Calculated properties

DFT-r2SCAN run on Mn5Si3-type Y₅Si₃ (0001) (remark: on (0001), next to Si and Y) finished: dissociative chemisorption energy of H₂ with fragments on neighbouring sites at the r²SCAN level = -1.14 eV
DFT-r2SCAN run on Mg₁₈Ni₈ZnGaSb₈Te₁₂ (001) (space group Pm) (remark: on the second side of (001), next to Ni and Zn) finished: dissociative chemisorption energy of H₂ with fragments on neighbouring sites at the r²SCAN level = -0.63 eV